Calculated properties

Crystal, Space group, Case, Method, Remark, Result
Pd2AsTe, #14, "(001) surface plane, thickness t = 8.6 Å", HSE12s, -, electronic density of states near the Fermi level (within about 0.2 eV) 0.320 states/eV per atom
Pb4ZrHf3Mg8, #139, -, HISS, -, electronic density of states near the Fermi level (within about 0.4 eV) 0.369 states/eV per atom; ΔH_mix relative to Mg2HfPb (P4/mmm) and Mg2ZrPb (P4/mmm) -1.113 meV/atom
Cu2PdSc4Mg, #166, "(11-20) surface plane, thickness t = 4.7 Å", DFT-HSE06, -, theoretical energy band gap 0.00 eV
Ti2ZrHf2S10, #164, "neutral vacant sulfur site (site 3 of 5), supercell of 45 atoms", r2SCAN+D3(BJ), -, mean outward NN displacement Δr around the defect 0.275 Å; displacement d_max of the most displaced host atom 0.299 Å
Cu2C3S3, #2, "ruthenium incorporated on the copper sublattice (site 1 of 3), 1 in every 8 substituted", DFT-HSE06, "doubtful: the cells may be in different spin or electronic states, so their differences needn't come from the stated change", electronic density of states near the Fermi level (within about 0.4 eV) 0.073 states/eV per atom
Al6Ni5Pt, #47, "neutral vacant nickel site (site 3 of 3), 24-atom cell, chemical potentials of the pure elements", SevenNet-l3i5 (machine-learned potential), -, defect formation enthalpy ΔHf 0.85 eV
TiNbSe, P4/nmm, -, r2SCAN+rVV10, -, theoretical energy band gap 0.00 eV
rock-salt MgSe, -, "beryllium incorporated on the magnesium sublattice, 1 in every 27 substituted", DFT-r2SCAN, -, substitution energy E_sub 2.28 eV
GaTi2, #63, "(001) surface plane, thickness t = 9.1 Å", DFT-HSE06, doubtful: it includes the strain energy of another functional's geometry, γ_surf 2.07 J/m²
ordered In0.75Ga0.25As, #156, "(11-20) surface plane, thickness t = 6.3 Å", rev-vdW-DF2, -, E_vac − E_CBM 4.41 eV
Nb3B4, #71, "(010) surface plane, thickness t = 4.9 Å", PET-OMAD-S (machine-learned potential), -, γ_surf 3.58 J/m²
Pd2RbF5, #74, "neutral vacant palladium site (4-fold site), supercell of 32 atoms", DFT-HSE06, -, electronic density of states near the Fermi level (within about 0.4 eV) 0.051 states/eV per atom
In2CuNi2, #164, "cobalt incorporated on the copper sublattice, 1 in every 6 substituted", PBEsol+DMFT, -, maximum PM-phase persistent d-shell moment 1.630 Bohr magnetons; largest instantaneous d-shell moment m_inst 1.857 Bohr magnetons
WRh3, P63/mmc, "Cu substituting for W, 1 in 6", DFT-HSE06, -, substitution energy E_sub 1.34 eV
CuAuPt4, #123, "neutral vacant copper site, 24-atom cell, chemical potentials of the pure elements", DFT-PBEsol, -, defect formation enthalpy ΔHf 1.62 eV
CaPtGa, P-6m2, "(11-20) surface, 10.7 Å film", PET-MAD-S 1.6 (machine-learned potential), -, γ_surf 1.11 J/m²
Pt5Ru, #123, "(110) surface plane, thickness t = 7.7 Å", DFT-HSE06, -, theoretical energy band gap 0.00 eV
CuMoTi6, #139, "neutral vacant molybdenum site, supercell of 32 atoms", DFT-r2SCAN, -, mean outward NN displacement Δr around the defect -0.099 Å; displacement d_max of the most displaced host atom 0.143 Å
CuCr2O4, Fd-3m, "neutral Cu vacancy, 28-atom cell, from the pure elements", DFT-PBEsol, -, defect formation enthalpy ΔHf 0.54 eV
ordered CdS0.75Te0.25, #6, "neutral vacant cadmium site (site 2 of 4), supercell of 32 atoms", DD-RSH-CAM, "doubtful: the moment doesn't fit the electron count, so bands are partly filled on this k-mesh", theoretical width of the largest electronic gap close to EF 1.403 eV; theoretical E_gap (HOMO-LUMO) 0.000 eV; cell spin magnetic moment 1.25 Bohr magnetons; max. atomic spin moment ms 0.169 Bohr magnetons
CuAg5, #8, -, DFT-PBEsol, -, E_form 0.06 eV atom⁻¹
ordered Si0.25Ge0.75S, #8, -, HSE06+D3(BJ), -, average volume per atom 22.6 Å³/atom
Ag12Cu2Zn, #71, -, DFT-r2SCAN, -, average volume per atom 16.3 Å³/atom
Cu2LiKCl4, #23, "(001) surface plane, thickness t = 8.0 Å", DFT-HSE06, -, γ_surf 0.07 J/m²